DFT results

Crystal  Space group  Method  Result
AsGaGe₂Si₄  R3m  r2SCAN, from the elastic constants  polycrystalline longitudinal sound velocity 6.49 km s⁻¹; polycrystalline transverse sound velocity 3.94 km s⁻¹; Debye temperature θD calculated from elastic constants 465 K
Hg4As6O11  C2/c  r2SCAN+rVV10 with the gap of HSE06, with independent particles  film extinction coefficient at 193 nm 1.27; optical constant n of the film at a wavelength of 193 nm 2.05